CaGe2P2 (space group R-3m), +1.6% biaxial strain in the (0001) plane, other dimensions held
functional: r²SCAN
average nearest-neighbor distance ⟨d_NN⟩: 2.607 Å
shortest bond length from Ca to its first coordination sphere: 2.932 Å
longest Ca bond length in the first coordination shell: 2.932 Å

Cs2CuAuCl2Br4 (space group I4/mmm), -3% uniaxial strain along [100], other dimensions held
functional: r²SCAN
calculated smallest direct gap: 0.486 eV

Pd6SiC2 (space group P-6)
functional: r²SCAN
D(E) averaged from about 0.2 eV below to about 0.2 eV above E_F: 0.292 states/eV per atom

K2LiScBr6 (space group P4/mbm)
functional: LDA
electron band mass: 0.89 m_0